ClCr<sub>2</sub>CuSe<sub>3</sub> (R-3m) by DFT-r2SCAN => E<sub>form</sub> -0.80 eV/atom